Simulation summary

Task: estimate the r²SCAN+rVV10 result for CsHgBr2Cl in P4/mbm.
Answer: total magnetic moment per atom 0.00 μ_B/atom

Task: estimate the r²SCAN result for FNRe in Pna2_1, orthorhombic (no spin).
Answer: bulk modulus B0 209 GPa

Q: What does r²SCAN give for La3N6Re2 in I4/mmm, tetragonal?
A: The total magnetic moment per atom is 0.00 μ_B/atom.

Q: What does r²SCAN give for Cu5Ge3Li3Ni in P4/nmm, tetragonal?
A: The total magnetic moment per atom is 0.00 μ_B/atom.